[vdW-DF2] ClINi, ultrathin sheet, +0.5% equibiaxial in-plane strain (remark: doubtful): valence band maximum below the vacuum level = 6.65 eV
[PBEsol] CrS₂, ultrathin sheet: valence band maximum below the vacuum level = 5.92 eV
[PBE] Bi₃SbTe₆, ultrathin sheet, +2% equibiaxial in-plane strain: valence band maximum below the vacuum level = 5.31 eV
[HSE06] S₃Sb₂, ultrathin sheet, -1% equibiaxial in-plane strain: valence band maximum below the vacuum level = 5.90 eV
[PBE] GeS₂, ultrathin sheet: valence band maximum below the vacuum level = 5.68 eV
[HSE06@PBE] As₄Br₃P₃, ultrathin sheet, uniaxial strain of +2.4% parallel to the shortest primitive vector (remark: doubtful): valence band maximum below the vacuum level = 5.78 eV
[LDA] InS, ultrathin sheet, +1% equibiaxial in-plane strain: valence band maximum below the vacuum level = 5.92 eV
[HSE06@PBE] SnS2, sheet: valence band maximum below the vacuum level = 7.38 eV